Computed values

HfS2, two-dimensional structure
functional: HSE03
electron affinity: 4.96 eV